Calculated properties

Crystal  System  Functional  Orientationally averaged effective hole mass (harmonic average) [mₑ]
Hf$_{3}$S$_{5}$Se  two-dimensional crystal, in-plane ε$_{xx}$ = ε$_{yy}$ = +1.5%  DFT-LDA  0.228